Calculated properties

HSE06 gives GdO2 (C2/m, No. 12) a computed least direct gap of 5.78 eV.
r²SCAN+rVV10 gives VO(AsO4) (P4/n) a shear modulus of 46 GPa and a Young's modulus of 107 GPa.
r²SCAN predicts that helium at an interstitial site (He(i)) in Hf2Ti6N8Te (I4/mmm, No. 139) (remark: in a cell of 68 atoms) has a binding energy of one added He atom of -1.75 eV and a volume that one added He atom takes up of 7.7 Å³.
r²SCAN+rVV10 predicts that SrMgSbF (R-3m, No. 166) has a formation energy of -2.09 eV per atom.